DFT results

We ran DFT (PBEsol) on KNa2P in Pmmn (remark: doubtful: the gap is so narrow that the bands may be inverted) and found that its mean electron effective mass is 0.09 electron masses.